We ran r2SCAN+rVV10 on a surface Mo atom (bonded to 10 Mo, and to Cl of the adsorbate; level with the adsorbate-free surface's top heavy atom; one of 4 alike) beside reacted AlMeCl2 (split into CH3Al (on Mo) and 2 × Cl (on Mo)) on pristine Mo(110) (at a coverage of 0.89/nm²) (remark: other products may be lower) and found that its shortest Mo-Mo bond distance is 2.61 angstrom, its longest Mo–Mo bond is 3.16 angstrom and its Mo–Cl bond length to the adsorbate is 2.54 angstrom.